β-tin-type InSb [I-4m2], (100) surface, 8.7 Å film by r2SCAN+SOC → work function 4.38 eV [experimental value: InSb (zinc blende, F-43m): work function = 4.77 eV]
AgAlCl<sub>4</sub> [C2/m], isolated sheet, 4 layers by rev-vdW-DF2 → electron affinity 3.81 eV